Calculated properties

bare zinc-blende ZnS(110), O atom (bonded to S and Zn of the surface; O-surface S 1.51 Å, O-surface Zn 1.96 Å; one of 2 alike) of reacted O3 (split into 3 × O (on S and Zn)), coverage = 0.82/nm2
functional: HSE06 ΔSCF on r2SCAN+rVV10 geometries
remark: its lab check passed, but had no case like this; other products may be lower
core-level O 1s binding energy (from the vacuum level of the adsorbate-free surface, calibrated to one measured line): 536.51 eV

IM2 in aqueous F⁻ attack cleaving the Si–N bond of the silicon nitride model cluster SiF3–NHSiH3, 2 further explicit waters, etchant at 1 mol/L, associative path; at this point: adduct
functional: B3LYP-D4/C-PCM
Si-N distance (bond to the leaving group): 1.812 Å
Si-O distance (new bond): 2.024 Å
angle between the new bond and the bond to the leaving group: 89 degrees

In-Ga-Zn oxide (amorphous, 3:1:1 metal atomic ratio), O atom (neighbours Ga at 1.92 Å (which has 5 O), In at 2.08 Å (4 O), Zn at 2.09 Å (5 O), In at 2.22 Å (6 O)), undefected host, quenched structure no. 8, broadening width 1 eV, energies corrected to reproduce the experimental peak in ZnO
functional: r2SCAN with half a core hole
remark: not checked against measurements; a learned potential made the glass
peak cross-section of the O K-edge absorption (1st of 3 peaks): 1.11 Mb
peak cross-section of the O K-edge absorption (2nd of 3 peaks): 1.26 Mb
peak cross-section of the O K-edge absorption (3rd of 3 peaks): 0.61 Mb

Al2O3 (R-3c), (10-14) surface, corundum-type structure, 17.8 Å slab, relaxed in the 1×1 cell, a cut that shares one atomic plane's atoms between the two sides, with O outermost on both sides, for the O atom 0.73 Å below the outermost atom
functional: r2SCAN
outward displacement from the bulk site: 0.05 Å
lateral displacement from the bulk site: 0.21 Å
Bader charge: -1.65 e
shortest O-Al distance: 1.812 Å